compound & space group & system & theory & result \\
\hline
In2Ni & I4/mcm, no. 140 & - & DFT-LDA & DOS within ~0.2 eV of EF 0.426 states/eV per atom \\
β-Sn & I41/amd & at 6 GPa & PW91 & ρλ perpendicular to the c-axis 7.735 10⁻¹⁶ Ω m²; ρ0λ along c 9.066 10⁻¹⁶ Ω m² \\